PBE run on cubic Be2Li in Fd-3m, No. 227, neutral Be vacancy defect, supercell of 48 atoms finished: density of states within about 0.4 eV of the Fermi level = 0.271 states/eV per atom
r²SCAN run on orthorhombic MoSi8Ti3 in Imm2, No. 44 finished: density of states within about 0.4 eV of the Fermi level = 0.385 states/eV per atom
optB88-vdW run on trigonal NiPdSi in P31m, No. 157, substitutional Sn on the Si site (next to 3 Ni and 6 Pd), 1 of 9 replaced finished: density of states within about 0.4 eV of the Fermi level = 0.235 states/eV per atom
PBE run on triclinic ordered SnSi1.5Ge1.5C in P1, No. 1, substitutional B on the C site (next to 1 Si), 1 of 6 replaced finished: density of states within about 0.4 eV of the Fermi level = 0.120 states/eV per atom
optB86b-vdW run on rhombohedral CTi in R-3m, No. 166, neutral C interstitial, biaxial ε_∥ = +3% on (111), 32 atoms/cell finished: density of states within about 0.4 eV of the Fermi level = 0.200 states/eV per atom
PBEsol run on rhombohedral CGeSi2 in R3m, No. 160, substitutional P on the C site, 1 of 7 replaced finished: density of states within about 0.4 eV of the Fermi level = 0.226 states/eV per atom
PBEsol run on TaWSi4 in C2/m, neutral W vacancy, 36-atom cell finished: density of states within about 0.4 eV of the Fermi level = 0.289 states/eV per atom
LDA run on orthorhombic Ir3O8W in Immm, No. 71, substitutional Ta on the Ir site (site 1 of 2), 1 of 6 replaced finished: density of states within about 0.4 eV of the Fermi level = 0.397 states/eV per atom
r2SCAN+rVV10 run on rhombohedral Al5CuNi in R3m, No. 160, neutral Al vacancy defect (site 3 of 5), supercell of 28 atoms finished: density of states within about 0.4 eV of the Fermi level = 0.379 states/eV per atom
rev-vdW-DF2 run on monoclinic PtS2SnTe2 in P2/m, No. 10 finished: density of states within about 0.4 eV of the Fermi level = 0.297 states/eV per atom
PBEsol run on Y5Pb3 in P63/mcm finished: density of states within about 0.4 eV of the Fermi level = 0.672 states/eV per atom
PBE run on orthorhombic AlGaNP in Pmm2, No. 25 finished: density of states within about 0.4 eV of the Fermi level = 0.050 states/eV per atom